Computed values

CuGaBrCl3 (P1) by DFT-HSE06 -> computed band-gap energy 3.73 eV